crystal  method  remark  result  expt.
Cd on HfSiO4  r2SCAN meta-GGA  a learned potential made the glass; this method failed a lab check: effective work function on HfO₂  gate electrode EWF 4.04 eV  -
Pnma Cr3C2(001) on Fm-3m CdF2(111)  r²SCAN+rVV10  -  minimum interfacial distance 2.02 Å; interfacial dipole energy 0.182 eV  -
Fm-3m NaI(100) on P21/c Ag2SiS3(001)  r²SCAN+rVV10  -  work of separation 0.456 J m-2; minimum interfacial distance 2.80 Å; interfacial dipole energy -0.772 eV  -
hexagonal LiO(10-10)/B1 LiF(100) junction  r²SCAN+rVV10 with HSE06 band edges  -  valence band offset (LiO relative to LiF) 4.46 eV; conduction band offset (LiO relative to LiF) -3.03 eV  -
InAs/AlSb, (110) orientation, at the in-plane lattice constant of GaSb  HSE06 with spin–orbit coupling  -  conduction band offset (AlSb relative to InAs) 1.42 eV; valence band offset (InAs relative to AlSb) -0.242 eV; calculated band gap E_g of InAs 0.253 eV; calculated band gap E_g of AlSb 1.43 eV  the interface of AlSb with InAs: conduction band offset 1.35 eV (AlSb's edge is the higher, InAs Gamma minimum to AlSb X minima), valence band offset 0.18 eV (AlSb's edge is the higher, (001) face)
Pnma Co2Si(100) on P42/mnm SnO2(100), fit 2  r²SCAN+rVV10  -  minimum interfacial distance 1.68 Å; interfacial dipole energy -1.63 eV  -
rhombohedral BaSiF6(10-10)/rhombohedral AlF3(01-12) junction  r²SCAN+rVV10 with HSE06 band edges  -  valence band offset (BaSiF6 relative to AlF3) 1.12 eV; conduction band offset (BaSiF6 relative to AlF3) 0.692 eV  -
P-62m Pd2Si(0001) on Pbam Ca2SnO4(010)  r²SCAN+rVV10  -  minimum interfacial distance 1.63 Å; interfacial dipole energy -0.461 eV  -